crystal & symmetry & method & result \\
\hline
Zn₁₇Ce₂ & No. 194 & r2SCAN & per-atom electron population of the occupied Ce(5d) states 3.4; barycentre of the filled part of the Ce 5d band referenced to the Fermi energy -2.10 eV; per-atom electron population of the occupied Ce(4f) states 1.1; barycentre of the filled part of the Ce 4f band referenced to the Fermi energy -0.29 eV; per-atom electron population of the occupied Zn(3d) states 10; barycentre of the filled part of the Zn 3d band referenced to the Fermi energy -7.66 eV \\
KNa3F4 & Cmmm & r2SCAN & per-atom electron population of the occupied K(3p) states 6.0; centroid of the occupied K 3p PDOS (E_VBM = 0) -9.39 eV; per-atom electron population of the occupied F(2p) states 5.8; centroid of the occupied F 2p PDOS (E_VBM = 0) -0.60 eV \\
Zr₄C₂Se & No. 166 & r2SCAN & per-atom electron population of the occupied Zr(4d) states 2.9; barycentre of the filled part of the Zr 4d band referenced to the Fermi energy -2.74 eV; per-atom electron population of the occupied C(2p) states 3.3; barycentre of the filled part of the C 2p band referenced to the Fermi energy -3.39 eV; per-atom electron population of the occupied Se(4p) states 4.6; barycentre of the filled part of the Se 4p band referenced to the Fermi energy -4.70 eV \\
Ag₃PdHf₂ & No. 99 & r2SCAN & per-atom electron population of the occupied Hf(5d) states 3.1; barycentre of the filled part of the Hf 5d band referenced to the Fermi energy -2.61 eV; per-atom electron population of the occupied Pd(4d) states 9.2; barycentre of the filled part of the Pd 4d band referenced to the Fermi energy -3.63 eV; per-atom electron population of the occupied Ag(4d) states 9.7; barycentre of the filled part of the Ag 4d band referenced to the Fermi energy -5.65 eV \\